First-principles data

compound & space group & case & functional & shearing stress (τ) [GPa] \\
\hline
Ir₂Pb₃Sn & Pn3̄m, cubic & [001], [110] shear strain component = +4.5% & GAM & 0.888 \\